Calculated properties

Task: estimate the HSE06 on r²SCAN geometries result for an In atom (bonded to 4 O; 3.01 Å from the defect) at an O vacancy with one H 4.4 Å away (charge -1; as H on metal; the missing O was bonded to 3 In; the metals nearest to the vacant site are In at 1.5 Å, In at 2.2 Å, Ga at 2.5 Å, In at 2.7 Å and In at 3.5 Å) in amorphous In-Ga-Zn oxide (In:Ga:Zn = 3:1:2) (remark: such values missed their lab check, which had only other elements; a learned potential made the glass; it may ionize in a larger cell; metals trap two of the electrons, and in HSE06 such forms are almost never as stable as charge +1; includes a lasting rearrangement of the glass).
Answer: ¹¹⁵In nuclear quadrupole coupling constant (C_Q) 254 MHz

Task: estimate the HISS result for O vacancy with added H near the amorphous Al<sub>2</sub>O<sub>3</sub>/amorphous SiO<sub>2</sub> interface (distance from interface 1 into the amorphous Al<sub>2</sub>O<sub>3</sub>: 5.2 Å) (remark: one site in one model; includes a wider rearrangement of the stack; a lower structure may be missing; the passivant doesn't stay bonded at the defect; its depth differs with its charge; not checked against measurements).
Answer: energy released on binding a free H atom, with the Fermi level at the valence-band maximum of amorphous Al<sub>2</sub>O<sub>3</sub> 6.67 eV and binding energy with respect to atomic H (positive = exothermic binding) at E<sub>F</sub> = E<sub>V</sub> + E<sub>g</sub>/2 of amorphous Al<sub>2</sub>O<sub>3</sub> 3.42 eV